First-principles data

Within DFT (r2SCAN), LiFe2Ir4Ga in No. 123 is found to have a shear elastic modulus of 112 GPa and a modulus of elasticity of 289 GPa.
the ThSi (211) surface in No. 62 was studied in r2SCAN+rVV10, where its surface energy equals 1.46 J m-2.
Within RPBE, the (20-1) surface of η2-CuAl in C2/m is found to have a surface energy of 1.15 J m-2.
The (100) surface of Y3S4 in I4/mmm was studied in RPBE, where its CO adsorption energy (RPBE) equals -0.47 eV.
Li3Y4AgSe2S6 in No. 166 was studied in DFT (r2SCAN), where its shear elastic modulus equals 27 GPa and its modulus of elasticity equals 69 GPa.
Sc6TaTe7I7 in No. 147 was studied in r2SCAN+D4, where its calculated E_gap equals 0.22 eV.
Within DFT (PBEsol), the La3BC2N (010) surface in No. 63 is found to have a surface energy of 0.79 J m-2.
BiFeF4 in P4/nnc was studied in DFT (r2SCAN), where its largest local moment equals 3.37 μ_B, its volume magnetization μ0M equals 0.00 T and its energy by which FM order is favored over the best competing order equals -1 meV per magnetic atom.